Simulation summary

Q: What does PBE give for LiCuCl$_2$ (R$\bar{3}$m) (at 3 gigapascals)?
A: The conduction-band effective mass is 0.39 m₀.